Simulation summary

formula & space group & theory & remark & ΔE$_{mix}$ vs. C2/m NiAl$_3$ and C2/m TiAl$_3$ [meV per atom] \\
\hline
TiNi$_2$Al$_9$ & P$\bar{1}$, triclinic & HSE & doubtful: the cell and its end members may not have kept one structure & 60.28 \\